DFT results

InGaZnO4 quenched into the amorphous state at 270 K ps⁻¹, O atom (bonded to 3 In and 1 Zn; 3.07 Å from the defect) at an O vacancy (charge 0; the missing O was bonded to 2 In, 1 Ga and 1 Zn; nearest metals Ga at 1.6 Å, In at 1.9 Å, Zn at 2.0 Å, In at 2.3 Å and In at 3.6 Å) by r²SCAN (remark: not checked against measurements; a learned potential made the glass; with the core hole its sign may differ) → O 1s binding energy shift in the initial-state approximation, relative to the O mean in the pristine film -0.22 eV, initial-state O 1s core-level binding energy shift relative to the same atom in the defect-free structure 0.16 eV